When C₄H₆N₁₄Ni (P-1, No. 2) is calculated with r²SCAN+rVV10, the Ni 3d electron count per atom (filled states) is 8.3, the occupied Ni 3d band center relative to the valence band maximum is -1.87 eV, the C 2p electron count per atom (filled states) is 2.5, the occupied C 2p band center relative to the valence band maximum is -6.53 eV, the N 2p electron count per atom (filled states) is 3.0 and the occupied N 2p band center relative to the valence band maximum is -5.02 eV. We ran r²SCAN on La₅Au₂Si₂ (lanthanum gold silicide) (Cmce, No. 64) and found that its La 5d electron count per atom (filled states) is 2.2, its occupied La 5d band center relative to the Fermi level is -1.83 eV, its La 4f electron count per atom (filled states) is 0.2, its occupied La 4f band center relative to the Fermi level is -1.63 eV, its Au 5d electron count per atom (filled states) is 9.5 and its occupied Au 5d band center relative to the Fermi level is -4.95 eV.